Simulation summary

We ran r2SCAN on beta-TiCu3 (-3% strain along the [010] axis, no transverse cell relaxation) (remark: without LO-TO splitting) and found that its highest zone-center phonon is 293 cm-1.

When Si (diamond, Fd-3m) is measured, the highest zone-centre phonon is 15.56 THz, or 519 cm⁻¹ (Raman spectroscopy). We ran BEEF-vdW on open-framework silicon (Si24) (remark: without LO-TO splitting) and found that its highest zone-center phonon is 523 cm-1.

When Ba2ZnF6 (P-3m1) (+1.5% uniaxial strain along [0001]) is calculated with PBEsol (remark: without LO-TO splitting), the highest zone-center phonon is 444 cm-1.

When LiMgLaPd2 (I-4m2) is calculated with r2SCAN (remark: without LO-TO splitting), the highest zone-center phonon is 380 cm-1.

When ordered Cd0.2Zn0.8Se0.6Te0.4 (R3m) is calculated with Stillinger-Weber (force field) (remark: without LO-TO splitting), the highest zone-center phonon is 320 cm-1.

We ran PBEsol on La2PtCu (Amm2) (-3.6% biaxial strain in the (100) plane, other dimensions held) (remark: without LO-TO splitting) and found that its highest zone-center phonon is 157 cm-1.

When In5NP2As2 (R3m) (at 4 GPa) is calculated with PBEsol (remark: without LO-TO splitting), the highest zone-center phonon is 516 cm-1.

When Ta8Al (I4/mmm) (-0.5% (001) biaxial strain) is calculated with PBEsol (remark: without LO-TO splitting), the highest zone-center phonon is 306 cm-1.